First-principles data

* Fe3Pt2Ga (Immm, #71): r²SCAN theoretical density 12.77 g/cm3, energy relative to competing phases 40 meV atom⁻¹, cohesive energy 5.03 eV atom⁻¹, Fermi-level density of states 0.50 per eV per atom